Crystal, Theory, Remark, "Surface binding energy of the adsorbate, E_b (negative if bound) [eV]", "Formation energy referenced to gas-phase CH4, NH3, SiH4, HBr and H2 [eV]"
SiBr3N(CH3)2 adsorbate on a Mo/Si-terminated (110) slab of tetragonal MoSi2, rev-vdW-DF2, this method missed its lab check; an adsorbate has partly split, -2.28, -3.23